The (010) surface of GaAu4 (space group Cmmm, #65) (2 Au termination above Ga) was studied in r2SCAN, where its tensile surface stress averaged over directions equals 1.8 N/m. Within r2SCAN, the (100) surface of NaCuSO4F (space group C2/c, #15) (O termination above O and NaCuSF) is found to have a tensile surface stress averaged over directions of 0.4 N/m. Within r²SCAN+U, the (0001) surface of BaCo2As2O8 (space group R-3, #148) (half a plane of Ba termination above O) is found to have a tensile surface stress averaged over directions of -0.3 N/m. Within r²SCAN+rVV10, the (0001) surface of BaAuAs (space group P63/mmc) (ending in half a plane of Ba over AuAs) is found to have a tensile surface stress averaged over directions of 0.5 N/m. The (100) surface of ScCr6Ge6 (space group Amm2) (ending in half a plane of Ge over Ge) was studied in r2SCAN, where its tensile surface stress averaged over directions equals 0.7 N/m. Within r²SCAN+rVV10, the (110) surface of SiTe2 (space group I-42d, #122) (SiTe2 termination above SiTe2) is found to have a tensile surface stress averaged over directions of 0.2 N/m. Within r2SCAN, the (101) surface of GdSr2O4 (space group Pbam, #55) (O termination above O) is found to have a tensile surface stress averaged over directions of 0.2 N/m. The (001) surface of Bi3AsSe3 (space group P21/m) (ending in BiSe over Se) was studied in r²SCAN+rVV10, where its tensile surface stress averaged over directions equals -0.1 N/m. Within r2SCAN, the (101) surface of AlPdSm (space group Pnma, #62) (Sm termination above Pd) is found to have a tensile surface stress averaged over directions of 1.8 N/m. The (010) surface of Ca2MgSb2 (space group Cmc21) (ending in Ca over Sb) was studied in r²SCAN+rVV10, where its tensile surface stress averaged over directions equals -0.3 N/m. The (100) surface of Sr3Mg4In4 (space group Immm) (ending in Sr3Mg4In4 over Sr3Mg4In4) was studied in r2SCAN, where its tensile surface stress averaged over directions equals 0.4 N/m. Within r2SCAN, the (100) surface of TlNaK2O3 (space group P21/c, #14) (K termination above Na) is found to have a tensile surface stress averaged over directions of 0.1 N/m. The (0001) surface of CoWP2 (space group P63/mmc, #194) (half a plane of Co termination above P) was studied in r2SCAN, where its tensile surface stress averaged over directions equals 3.2 N/m. The (001) surface of AuNiBa3 (space group C2/m, #12) (Au termination above Ba) was studied in r²SCAN+rVV10, where its tensile surface stress averaged over directions equals -0.1 N/m. Within r²SCAN+U, the (001) surface of MoCa2O4 (space group Pbca, #61) (O termination above Ca) is found to have a tensile surface stress averaged over directions of 0.7 N/m. The (102) surface of Cu4SrSbP2 (space group P4/mmm, #123) (Cu termination above P) was studied in r2SCAN, where its tensile surface stress averaged over directions equals 0.7 N/m.